DFT results

Crystal  Symmetry  Case  Theory  Result
Mg2SiO4  Fddd  (001) surface, 10.8 Å film  HISS  electron affinity 2.63 eV
Heusler Co2MnGa  -  Ni at the Co position (Ni_{Co}), substituted fraction x = 1/16  PBEsol+DMFT  largest lasting moment of a d shell in the paramagnet 3.338 μB; largest instantaneous moment of a d shell 3.539 μB